RS-DDH predicts that C24H16F4I2N2 (P-1) (+1.2% uniaxial strain along [010]) has a theoretical band gap of 5.32 eV. DFT (r2SCAN) predicts that WRh2 (I4/mmm) has a bulk modulus of 281 GPa. rev-vdW-DF2 predicts that Bi4STe5 (Cm) has an electron effective mass of 0.14 mₑ. rev-vdW-DF2 gives MoTiSSe3 (Pm) a D(E) averaged from about 0.2 eV below to about 0.2 eV above E_F of 0.585 states/eV per atom. DFT (r2SCAN) predicts that Hf2Ti4NiSb (Pm) has an average distance from the Ni site to its 12 nearest neighbors of 2.884 Å. HSEsol predicts that MnGeF6 (P-1) has a theoretical band gap of 5.08 eV. hybrid DFT (HSE06) predicts that Ir4Pt6Ni2CuAu3 (P1) (remark: doubtful: it includes the strain energy of another functional's geometry) has a formation enthalpy of 0.10 eV/atom. PET-OMat-S (machine-learned potential) predicts that Os4FeGa5 (P4/mmm) ((110) biaxial strain, ε = +0.8%) has a volume of 14.1 A^3/atom.